Q: What does r2SCAN+rVV10 give for one Cl2 molecule in organosilicate glass (SiCOH) with two methyl groups to three Si (modelled as Si27C18O45H54) (at one cell's lowest site, centred 1.96 Å from the nearest atom of the undisturbed glass, closest contact Cl to H 2.74 Å) (remark: not checked against measurements; the glass is a bond-switching model; for the intact gas, which may also react with the glass)?
A: The incorporation energy E_inc (free-gas reference, negative means bound) is -0.33 eV and the zero-point correction to the dissolution energy is 0.03 eV.

Task: estimate the DFT (r2SCAN) result for H trapped at a vacancy of Au in AuAl2 (Fm-3m) (H next to 4 Al, including the vacancy's formation, H taken from H2 gas, removed Au referred to the pure element) (remark: not checked against measurements).
Answer: dissolution energy neglecting zero-point vibrations 3.20 eV and dissolution energy including zero-point vibrational energy 3.16 eV